Computed values

tetragonal Ta4AlGe in I422 was studied in DFT-LDA, where its electronic density of states near the Fermi level (within about 0.4 eV) equals 0.639 states/eV per atom.
Within GGA-PBEsol, tetragonal InMnSn in P4/nmm is found to have an electronic density of states near the Fermi level (within about 0.4 eV) of 0.630 states/eV per atom, a spin polarization around the Fermi energy of -21.00 % and a maximum local spin moment of 3.046 μ_B.
D022 TiAl3 in I4/mmm was studied in r²SCAN, where its electronic density of states near the Fermi level (within about 0.4 eV) equals 0.426 states/eV per atom and its maximum zone-centre phonon frequency ω_max of the modelled cell equals 364.7 cm-1.
Within GGA-PBEsol, Sr8Co3Ru in Pm-3m (on the lattice of Sr8RuIr3) is found to have an electronic density of states near the Fermi level (within about 0.4 eV) of 1.813 states/eV per atom, a spin polarization around the Fermi energy of -49.70 % and a maximum local spin moment of 0.714 μ_B.
Within r²SCAN, orthorhombic Ag2PbSTe2 in Cmc21 is found to have an electronic density of states near the Fermi level (within about 0.4 eV) of 0.503 states/eV per atom.
monoclinic Sc4TiVNi6 in C2/m (at a pressure of 10 GPa) was studied in HISS, where its electronic density of states near the Fermi level (within about 0.4 eV) equals 0.380 states/eV per atom.
Within DFT-LDA, GeSe2 in Pa-3 (remark: doubtful) is found to have an electronic density of states near the Fermi level (within about 0.4 eV) of 0.339 states/eV per atom.
pyrite-type PtSb2 was studied in r²SCAN, where its electronic density of states near the Fermi level (within about 0.4 eV) equals 0.140 states/eV per atom.
La2Ni2O3N in Fmmm was studied in GGA-PBEsol, where its electronic density of states near the Fermi level (within about 0.4 eV) equals 0.538 states/eV per atom, its spin polarization around the Fermi energy equals -8.11 %, its Voigt–Reuss–Hill shear modulus equals 84.27 GPa, its E_Hill equals 217.0 GPa, its maximum zone-centre phonon frequency ω_max of the modelled cell equals 673.5 cm-1 and its maximum local spin moment equals 0.176 μ_B.
Within r²SCAN, monoclinic SnSi4GeC4 in Cm is found to have an electronic density of states near the Fermi level (within about 0.4 eV) of 0.082 states/eV per atom, a maximum zone-centre phonon frequency ω_max of the modelled cell of 841.2 cm-1 and an enthalpy of mixing ΔH_mix from the Imm2 end members SnSi4Ge5 and SnSi4C5 of 207.1 meV/atom.
orthorhombic Co2RhNi3Mg6 in Immm was studied in BLYP, where its electronic density of states near the Fermi level (within about 0.4 eV) equals 0.982 states/eV per atom.
Within r2SCAN+SOC, monoclinic Y6In2GaP3 in C2/m (biaxially strained by +1% in the (010) plane) is found to have an electronic density of states near the Fermi level (within about 0.4 eV) of 0.441 states/eV per atom, a strain energy of 1.995 meV/atom and a mean in-plane stress (negative in compression) of 1.238 GPa.
Within GGA-PBEsol, cubic VW in Fd-3m (SL with (m, n) = (2, 2)) is found to have an electronic density of states near the Fermi level (within about 0.4 eV) of 0.924 states/eV per atom, a Drude plasma energy ħω_p averaged over directions of 7.375 eV and a ρ_0λ averaged over transport directions of 5.770 10⁻¹⁶ Ω m².
Within r²SCAN, Nb6IrPt in Pm-3 is found to have an electronic density of states near the Fermi level (within about 0.4 eV) of 0.848 states/eV per atom, a maximum zone-centre phonon frequency ω_max of the modelled cell of 277.4 cm-1 and an enthalpy of mixing ΔH_mix from the Pm-3n end members Nb3Pt and Nb3Ir of -2.026 meV/atom.
Within N12, cubic Co3Ni in Pm-3m is found to have an electronic density of states near the Fermi level (within about 0.4 eV) of 1.136 states/eV per atom, a spin polarization around the Fermi energy of -64.34 % and a maximum local spin moment of 1.601 μ_B.
Within GGA-PBEsol, orthorhombic Sr4BiMoH4 in Cmmm is found to have an electronic density of states near the Fermi level (within about 0.4 eV) of 0.344 states/eV per atom, a spin polarization around the Fermi energy of -18.34 %, a Voigt–Reuss–Hill shear modulus of 17.31 GPa, an E_Hill of 44.31 GPa, a maximum zone-centre phonon frequency ω_max of the modelled cell of 981.0 cm-1 and a Hill-averaged Poisson ratio of 0.280.
Within LDA (VWN), trigonal Mo3SnS7Te in P3m1 is found to have an electronic density of states near the Fermi level (within about 0.4 eV) of 0.103 states/eV per atom.
D019 MoIr3 was studied in HSEsol, where its electronic density of states near the Fermi level (within about 0.4 eV) equals 0.450 states/eV per atom.
Within LDA (VWN), orthorhombic ZrTa3Si2Ge2Te4 in Fmm2 is found to have an electronic density of states near the Fermi level (within about 0.4 eV) of 0.413 states/eV per atom.
tetragonal Cd2GeSiAs4 in I-42m was studied in DFT-LDA, where its electronic density of states near the Fermi level (within about 0.4 eV) equals 0.219 states/eV per atom and its maximum zone-centre phonon frequency ω_max of the modelled cell equals 375.2 cm-1.
Within MS-B86bl, monoclinic NbMo5 in P2/m is found to have an electronic density of states near the Fermi level (within about 0.4 eV) of 0.536 states/eV per atom.
rhombohedral Ga4Al2BSb7 in R3m was studied in WC, where its electronic density of states near the Fermi level (within about 0.4 eV) equals 0.056 states/eV per atom.
CuV2O4 in Fd-3m was studied in TASK (remark: not the ground state), where its electronic density of states near the Fermi level (within about 0.4 eV) equals 0.667 states/eV per atom, its spin polarization around the Fermi energy equals 99.99 % and its maximum local spin moment equals 1.771 μ_B.
Re7Os in P-6m2 was studied in r²SCAN, where its electronic density of states near the Fermi level (within about 0.4 eV) equals 0.759 states/eV per atom, its Voigt–Reuss–Hill shear modulus equals 196.3 GPa, its E_Hill equals 506.5 GPa, its maximum zone-centre phonon frequency ω_max of the modelled cell equals 206.4 cm-1, its ΔE_mix vs. P63/mmc Re and P63/mmc Os equals -32.95 meV/atom and its Hill-averaged Poisson ratio equals 0.290.